{"compound": "RbBeP", "space_group": "P6₃/mmc", "method": "LDA", "remark": "doubtful: it includes the strain energy of another functional's geometry", "enthalpy of formation [eV/atom]": -0.41}
{"compound": "CdZn3O4", "space_group": "R-3m", "method": "r²SCAN", "remark": "without LO-TO splitting", "highest optical phonon frequency at Γ [cm-1]": 526}
{"compound": "MoNiAl", "space_group": "Imma", "method": "PET-OMat-S (machine-learned potential)", "enthalpy of formation [eV/atom]": -0.37}
{"compound": "OsAgO₄", "space_group": "I4̄", "method": "PBEsol", "C44 [GPa]": 2.47, "maximum local spin moment [μB]": 0.249}
{"compound": "ZnTiO₃ (zinc metatitanate)", "space_group": "Cmc2₁", "system": "+3% uniaxial strain along [010]", "method": "r²SCAN", "lowest Γ-point phonon frequency excluding acoustic modes (imaginary reported as negative) [cm-1]": -26.44, "ε_∞ (isotropic average)": 5.519, "polarization-averaged long-wavelength refractive index": 2.349}
{"compound": "NaZnAsO₄ (sodium zinc arsenate)", "space_group": "I4̄", "system": "+1% uniaxial strain along [100]", "method": "HSE06", "computed minimum vertical band gap [eV]": 5.175}
{"compound": "Ga₂AlP₂Sb", "space_group": "I4̄m2", "system": "at 3 GPa", "method": "HSEsol", "computed minimum vertical band gap [eV]": 1.275}
{"compound": "CsCd4As3", "space_group": "P4/mmm", "method": "PBEsol", "remark": "without LO-TO splitting", "highest optical phonon frequency at Γ [cm-1]": 182}
{"compound": "MgCd4Se5", "space_group": "I-4", "method": "PBEsol+D3(BJ)", "remark": "doubtful: it includes the strain energy of another functional's geometry", "enthalpy of formation [eV/atom]": -0.60}
{"compound": "Sr2IBr3", "space_group": "P-4m2", "system": "on the lattice of Ba2IBr3", "method": "r²SCAN", "mean nearest-neighbor separation [angstrom]": 3.401, "average Sr-site bond length (8 nearest neighbors) [angstrom]": 3.417}
{"compound": "HfTa₂", "space_group": "P6̄m2", "system": "on the lattice of HfZr2", "method": "PBEsol", "electronic DOS in a window of about ±0.2 eV centered on the Fermi energy [states/eV per atom]": 1.237, "average v_F [10⁵ m/s]": 3.376, "Drude plasma energy ħω_p averaged over directions [eV]": 4.507, "ab-plane unscreened plasma frequency [eV]": 5.023, "Drude plasma energy ħω_p along the c axis [eV]": 3.236, "directionally averaged resistivity–mean free path product [10⁻¹⁶ Ω m²]": 9.413}
{"compound": "Li₂ZnBr₂Cl₂", "space_group": "Cmm2", "method": "r²SCAN", "enthalpy of formation [eV/atom]": -1.65}
{"compound": "CoNiSi₂", "space_group": "P4mm", "system": "on the lattice of PtNiSi2", "method": "r²SCAN", "magnetization M [μB per atom]": 0.22}
{"compound": "InAlSe₂", "space_group": "I4/mcm", "method": "HSE06", "Debye temperature from elastic wave velocities [K]": 243.3}
{"compound": "Sb₃GaN₂As₂", "space_group": "Amm2", "method": "r²SCAN", "density ρ [g/cm3]": 6.354, "mean nearest-neighbor separation [angstrom]": 2.272, "lattice constant a [angstrom]": 3.591, "lattice constant b [angstrom]": 9.916, "c-axis lattice parameter [angstrom]": 8.996, "average Sb-site bond length (2 nearest neighbors) [angstrom]": 2.393}
{"compound": "Zn₇S₄Se₃", "space_group": "R3m", "method": "HSE06", "computed bandgap [eV]": 2.60}
{"compound": "LaScN₂", "space_group": "Cmmm", "method": "HSE06", "mean atomic volume [Å3/atom]": 15.0}
{"compound": "BiSbO4", "space_group": "I41/a", "method": "r²SCAN", "hole effective mass (harmonic mean over directions) [mₑ]": 1.426}
{"compound": "BaRh₂Sn", "space_group": "R3̄m", "system": "+1.5% uniaxial strain along [0001]", "method": "r²SCAN", "lattice constant a [angstrom]": 4.567, "c-axis lattice parameter [angstrom]": 17.02, "density ρ [g/cm3]": 7.481, "mean nearest-neighbor separation [angstrom]": 2.796, "minimum first-shell distance around Ba [angstrom]": 3.200, "longest Ba–neighbour distance in the first coordination sphere [angstrom]": 3.200}
{"compound": "SrO₂ (strontium dioxide)", "space_group": "Cmcm", "system": "+1% biaxial strain in the (001) plane", "method": "HSE06", "computed minimum vertical band gap [eV]": 4.721}
{"compound": "TaGe2", "space_group": "P4/nmm", "method": "r²SCAN", "electronic DOS in a window of about ±0.2 eV centered on the Fermi energy [states/eV per atom]": 0.353, "Drude plasma energy ħω_p averaged over directions [eV]": 4.338, "ab-plane unscreened plasma frequency [eV]": 5.001, "Drude plasma energy ħω_p along the c axis [eV]": 2.535, "directionally averaged resistivity–mean free path product [10⁻¹⁶ Ω m²]": 16.12, "(ρλ)_ab [10⁻¹⁶ Ω m²]": 12.02}
{"compound": "SrHfO₃ (strontium hafnium oxide)", "space_group": "Cmcm", "system": "on the lattice of SrPtO3", "method": "GW (G0W0@HSE06)", "computed bandgap [eV]": 4.97, "measured": "unstrained SrHfO3 (cubic perovskite, Pm-3m): band gap 6.1 eV"}
{"compound": "BeAg₂GeS₄", "space_group": "I4̄", "method": "mBEEF", "mean atomic volume [Å3/atom]": 19.9}
{"compound": "Lu2BiSbO6", "space_group": "R3", "method": "SCAN0", "computed bandgap [eV]": 4.94}
{"compound": "Ag₂Cu₃Zn", "space_group": "P4/mmm", "method": "r²SCAN+SOC", "electronic DOS in a window of about ±0.2 eV centered on the Fermi energy [states/eV per atom]": 0.282}
{"compound": "TiIr", "space_group": "P4/mmm", "method": "MS-B86bl", "remark": "doubtful: it includes the strain energy of another functional's geometry", "relative total energy (Cmmm phase taken as zero) [meV atom⁻¹]": 17.42}
{"compound": "SrPt₂GeAl", "space_group": "I4̄m2", "method": "HSE06", "mean atomic volume [Å3/atom]": 20.0}
{"compound": "Ga₄SeS₃", "space_group": "Cm", "method": "M06-SX", "computed minimum vertical band gap [eV]": 2.484}
{"compound": "CaLi₂S₂", "space_group": "P3̄m1", "method": "HSE06+D3(BJ)", "computed minimum vertical band gap [eV]": 5.224}
{"compound": "Ru4C2SSe", "space_group": "P-6m2", "method": "HSE06", "electronic DOS in a window of about ±0.2 eV centered on the Fermi energy [states/eV per atom]": 0.427}
{"compound": "Sr₃Fe₂PbO₉", "space_group": "P3̄m1", "method": "PET-OMat-S (machine-learned potential)", "remark": "without LO-TO splitting", "highest optical phonon frequency at Γ [cm-1]": 669}
{"compound": "Ga₂AlP₃", "space_group": "P3m1", "system": "+2% biaxial strain in the (0001) plane", "method": "PBEsol+D3(BJ)", "strain energy [meV atom⁻¹]": 9.504, "avg. in-plane stress (+ = tension) [GPa]": 3.746}